First-principles data

We ran MACE-MPA-0 (machine-learned potential) on monoclinic Ta$_{2}$V$_{4}$FeIr intermetallic (Pm) and found that its formation energy is -0.26 eV per atom.
We ran PBEsol on monoclinic Pb$_{3}$Zn$_{2}$S$_{2}$Te$_{3}$ (Cm) and found that its formation energy is -0.34 eV per atom.
When monoclinic hafnium tantalum chromium carbide HfTa$_{2}$CrC$_{4}$ (C2/m) is calculated with SOGGA (remark: doubtful: it includes the strain energy of another functional's geometry), the formation energy is -0.50 eV per atom.
We ran r2SCAN on monoclinic Sc$_{4}$SnSbTe$_{2}$ (P2/m) and found that its formation energy is -1.16 eV per atom.
Experimentally, SnS (Pnma) has a formation enthalpy of -100 kJ/mol (298 K). When SnS (Pmn21) is calculated with LDA (remark: doubtful: it includes the strain energy of another functional's geometry), the formation energy is -0.51 eV per atom.
When orthorhombic Ag$_{2}$SbAsSe$_{4}$ (Imma) is calculated with LDA (remark: doubtful: it includes the strain energy of another functional's geometry), the formation energy is -0.06 eV per atom.
We ran rSCAN on tetragonal Ba$_{2}$AgLiTe$_{2}$F$_{2}$ (P$\bar{4}$m2) (remark: doubtful: it includes the strain energy of another functional's geometry) and found that its formation energy is -2.37 eV per atom.
We ran r²SCAN-L on NiAuSn6 (R-3) (remark: doubtful: it includes the strain energy of another functional's geometry) and found that its formation energy is 0.02 eV per atom.
When hexagonal UFeSn intermetallic (P$\bar{6}$2m) is calculated with r2SCAN (remark: doubtful), the formation energy is -0.07 eV per atom.
When triclinic Sr$_{8}$Sn$_{3}$GeP$_{8}$ (P1) is calculated with PET-OMat-S (machine-learned potential), the formation energy is -0.81 eV per atom.
When LuInS3 (Cmc21) is calculated with MACE-MPA-0+D3(BJ) (machine-learned potential), the formation energy is -1.40 eV per atom.
When orthorhombic Li$_{2}$SiSe$_{2}$S (Cmc2$_{1}$) is calculated with r2SCAN, the formation energy is -1.08 eV per atom.
We ran LDA on CsTcBr6 (R-3m) and found that its formation energy is -1.14 eV per atom.
We ran PBEsol on Ru4NiAl3 (P4/mmm) and found that its formation energy is -0.40 eV per atom.
We ran r2SCAN on monoclinic barium vanadium oxide BaV$_{3}$O$_{8}$ (C2/m) and found that its formation energy is -2.82 eV per atom.
We ran SCAN+rVV10 on cubic HfFeCo$_{4}$ intermetallic (F$\bar{4}$3m) (remark: doubtful: it includes the strain energy of another functional's geometry) and found that its formation energy is -0.22 eV per atom.
When Ga2AlB2As5 (R3m) (R3m order with 30% unlike pairs) is calculated with SevenNet-0 (machine-learned potential), the formation energy is -0.09 eV per atom.
When trigonal Co$_{7}$PdNi$_{2}$ intermetallic (P3m1) is calculated with r2SCAN, the formation energy is 0.03 eV per atom.
When HfGeO4 (I-4m2) is calculated with PBEsol, the formation energy is -2.58 eV per atom.
We ran r2SCAN on orthorhombic GeSn$_{3}$ (Pmmn) and found that its formation energy is 0.03 eV per atom.
When rhombohedral Ag$_{4}$Al intermetallic (R$\bar{3}$m) is calculated with PBEsol, the formation energy is -0.04 eV per atom.
We ran HSE06 on tetragonal Ru$_{7}$Ir intermetallic (P4/mmm) (remark: doubtful: it includes the strain energy of another functional's geometry) and found that its formation energy is 0.38 eV per atom.
We ran PBEsol on monoclinic Tl2RuCl2Br4 (C2/m) and found that its formation energy is -0.72 eV per atom.
We ran r2SCAN on monoclinic Sc$_{4}$SeS$_{4}$ (C2/m) and found that its formation energy is -2.13 eV per atom.
We ran r²SCAN+rVV10 on trigonal W$_{2}$MoSe$_{2}$Te$_{4}$ (P3m1) and found that its formation energy is -0.27 eV per atom.
We ran PBEsol on HfAuCu4 (F-43m) and found that its formation energy is -0.30 eV per atom.
When rhombohedral silver zirconium fluoride Ag$_{3}$ZrF$_{7}$ (R3m) is calculated with HSE06 (remark: doubtful: it includes the strain energy of another functional's geometry), the formation energy is -2.40 eV per atom.
We ran WC on triclinic lead tin telluride PbSnTe$_{2}$ (P$\bar{1}$) (P-1 order) (remark: doubtful: it includes the strain energy of another functional's geometry) and found that its formation energy is -0.36 eV per atom.
When monoclinic Ag$_{2}$CuIn$_{2}$ intermetallic (C2/m) is calculated with PBEsol, the formation energy is 0.02 eV per atom.
When IrN2 (Pnnm) is calculated with PBEsol, the formation energy is 0.25 eV per atom.
When trigonal ZrPt$_{2}$SSe$_{5}$ (P3m1) is calculated with rev-vdW-DF2, the formation energy is -0.76 eV per atom.
We ran LDA on orthorhombic NbAg$_{2}$ intermetallic (Immm) and found that its formation energy is 0.22 eV per atom.